Computed values

Crystal	Case	Theory	Remark	Result
a-GeSe	reaction Ge-Se + CH3OH → Ge-OCH3 + H-Se of one molecule with one Ge-Se bond, at one 2.58 Å bond picked as typical, with the attacked Ge bonded to 2 Se and 1 Ge, and the leaving Se to 3 Ge at angles of 92° and 93° to the bond	PBE0-D3(BJ) on r2SCAN+rVV10 geometries	barely checked against measurements; a learned potential made the glass; other bonds change too; probably about 0.2 eV too low, to judge by coupled cluster on molecules; includes a lasting rearrangement of the glass	transition-state energy (relative to the free gas and the empty glass) 2.03 eV
Si28B6P4O75 model of BPSG with three B and two P for every 14 Si	reaction Si-O + HBr → Si-Br + H-O of one molecule with one Si-O bond, arithmetic mean across 3 typical bonds	PBE0-D3(BJ) on r2SCAN+rVV10 geometries	barely checked against measurements; the glass is a bond-switching model; probably about 0.2 eV too low, to judge by coupled cluster on molecules; at some sites the attacked bond doesn't fully break	transition-state energy (relative to the free gas and the empty glass) 1.72 eV; activation barrier (from the molecule's lowest state beside the bond) 2.05 eV